We ran HSE06@PBE on cubic La1 Mg2 Nb1 O6 in Fm-3m (remark: doubtful: the step to a band edge, which was taken from another method's bands, may not hold here) and found that its calculated minimum vertical band gap is 1.628 eV.
When rhombohedral C1 Mo1 N1 Ti1 in R3m is calculated with PET-MAD-S 1.6 (machine-learned potential), the lowest zone-center optical phonon frequency (negative if imaginary) is 155.1 cm^-1.